GGA-PBE predicts that As substituting for Sb (next to 3 Ga and 1 In) in CuPt-ordered InGaSb2 (R3m) (1 in 14) has a density of states within about 0.4 eV of the Fermi level of 0.045 states/eV per atom.

GGA-PBE gives Hf4TiC2N3 (Cm) a density of states within about 0.4 eV of the Fermi level of 0.258 states/eV per atom.

PBE+D3(BJ) predicts that tellurium-site antimony (site 1 of 8) in ordered W$_{0.25}$Mo$_{0.75}$Te$_2$ (Pm, no. 6) (dopant: Sb, 12.5%) has a density of states within about 0.4 eV of the Fermi level of 0.341 states/eV per atom.

PW91 gives beta-zirconium monosilicide a density of states within about 0.4 eV of the Fermi level of 0.351 states/eV per atom.

r²SCAN gives zirconium nitride (P6$_3$/mmc, no. 194) a density of states within about 0.4 eV of the Fermi level of 0.257 states/eV per atom.

r²SCAN predicts that a neutral vacancy on the silver sublattice in silver subfluoride (Ag$_2$F) (27 atoms per supercell) has a density of states within about 0.4 eV of the Fermi level of 0.105 states/eV per atom.

vdW-DF-cx gives Bi$_3$Se$_4$ (R$\bar{3}$m, no. 166) (remark: doubtful) a density of states within about 0.4 eV of the Fermi level of 0.351 states/eV per atom.

PBE+D3(BJ) gives a neutral Ti vacancy (site 1 of 2) in LiTi3S6 (P-3m1) (30-atom cell) a density of states within about 0.4 eV of the Fermi level of 0.564 states/eV per atom.

r²SCAN gives tungsten-site zirconium (site 1 of 4) in W$_2$MoN$_3$ (P3m1, no. 156) (dopant: Zr, 25%) a density of states within about 0.4 eV of the Fermi level of 0.621 states/eV per atom.

DFT-LDA gives cadmium-site indium (next to 6 Cd, 1 Ge and 1 Si) in Ca$_2$Cd$_6$SiGe (P4mm, no. 99) (dopant: In, 16.7%) a density of states within about 0.4 eV of the Fermi level of 0.364 states/eV per atom.

r2SCAN+SOC predicts that Na substituting for Hf in HfZrCN (R3m) (1 in 7) has a density of states within about 0.4 eV of the Fermi level of 0.182 states/eV per atom.

GFN1-xTB (tight binding) gives germanium-site aluminum (site 6 of 7) in Ge$_7$C (Cm, no. 8) (dopant: Al, 14.3%) a density of states within about 0.4 eV of the Fermi level of 0.245 states/eV per atom.